Calculated properties

formula & symmetry & system & theory & result \\
\hline
CrV8 (101) & I4/mmm & 5.6 Å slab & SevenNet-l3i5 (machine-learned potential) & surface energy per unit area 2.88 J m-2 \\
NiCo2 & - & (001) thin film, approximately 10 Å thick, {100} in cubic notation, with rhodium replacing the outermost cobalt & DFT (PBEsol) & net magnetization 1.23 μB per atom \\